Computed values

[AM05] Bi4AuPd5 in No. 71: density of states N(E) averaged over approximately E_F ± 0.2 eV = 0.458 states/eV per atom
[MVS] Pt7Y in No. 225, lattice fixed to that of ScPt7 (remark: doubtful): density of states N(E) averaged over approximately E_F ± 0.2 eV = 0.856 states/eV per atom